Simulation summary

r²SCAN run on La4RuAu in C2/c finished: net spin moment (with spin-orbit coupling) = 0.23 μB per formula unit
r²SCAN run on orthorhombic iron monostannide in Pmma, No. 51 finished: net spin moment (with spin-orbit coupling) = 2.49 μB per formula unit